Simulation summary

Compound & Space group & Case & Theory & Result \\
\hline
Sn$_3$Zr$_2$S$_5$Se$_5$ & P3m1, #156 & chlorine on the sulfur site (Cl$_{\mathrm{S}}$) (site 3 of 5), on 1 of 15 sublattice sites & DFT-LDA & computed HOMO-LUMO gap 0.000 eV \\
ZrSe$_2$ (zirconium diselenide) & P4/nmm, #129 & arsenic on the selenium site (As$_{\mathrm{Se}}$) (8-fold site), on 1 of 16 sublattice sites & HSE06 hybrid DFT & computed HOMO-LUMO gap 0.000 eV \\
Al$_3$GaP$_3$Sb & P3m1, #156 & neutral aluminum vacancy defect (Vac$_{\mathrm{Al}}$) (next to 4 P), 32 atoms/cell & HSE06 hybrid DFT & computed HOMO-LUMO gap 0.000 eV \\
AlIn$_3$As$_4$ & Pm, #6 & neutral arsenic-on-aluminum antisite defect (As$_{\mathrm{Al}}$) (site 2 of 2), 32 atoms/cell & DFT (PBEsol) & computed HOMO-LUMO gap 0.000 eV \\
Al$_6$Ge$_5$ & R-3c, #167 & carbon on the aluminum site (C$_{\mathrm{Al}}$), with 8.33% carbon & HSE06 hybrid DFT & computed HOMO-LUMO gap 0.000 eV \\
YAlO$_3$ (yttrium orthoaluminate) & Pnma, #62 & tungsten on the aluminum site (W$_{\mathrm{Al}}$), on 1 of 8 sublattice sites & HISS & computed HOMO-LUMO gap 3.644 eV; net spin magnetization integrated over the cell 3 μ_B \\
SnPbS$_2$ & P3m1, #156 & indium on the lead site (In$_{\mathrm{Pb}}$), on 1 of 9 sublattice sites & HSE06 hybrid DFT & computed HOMO-LUMO gap 0.000 eV \\
Ga$_5$In$_3$As$_8$ & P1, #1 & neutral indium vacancy defect (Vac$_{\mathrm{In}}$) (site 3 of 3), 32 atoms/cell & SG4 & computed HOMO-LUMO gap 0.000 eV \\
HfSeTe & I-4m2, #119 & chlorine on the selenium site (Cl$_{\mathrm{Se}}$), on 1 of 8 sublattice sites & r2SCAN meta-GGA & computed HOMO-LUMO gap 0.000 eV \\
MoCs$_2$Cl$_4$Br$_2$ & I4/mmm, #139 & rubidium on the cesium site (Rb$_{\mathrm{Cs}}$), on 1 of 8 sublattice sites & r2SCANh & computed HOMO-LUMO gap 1.106 eV; net spin magnetization integrated over the cell 8 μ_B; largest atomic spin magnetic moment 1.525 μ_B \\
Ga$_4$In$_3$P$_7$ & R3m, #160 & neutral gallium-on-phosphorus antisite defect (Ga$_{\mathrm{P}}$) (site 7 of 7), 42 atoms/cell & HSE06 hybrid DFT & computed HOMO-LUMO gap 0.000 eV \\
GaAl6P2As5 & R3m & Sn substituting for Al (site 6 of 6), 1 in 18 & HSE06 hybrid DFT & computed HOMO-LUMO gap 0.000 eV \\